Crystal, Symmetry, Case, Method, Remark, Vacuum work function [eV]
NiBi2 (001) surface, #205, 9.7 Å thick layer, LDA, -, 4.1
TaNi2Te2, #62, "2D sheet, 1 ML", HSE12s, doubtful, 4.6
Mg3Pd4Al2, P-3m1, "(10-11) surface, 10.3 Å film", HSE03, -, 3.9
CaAu3Zn3 (0001) surface, #176, 10.5 Å thick layer, PBEsol, -, 3.4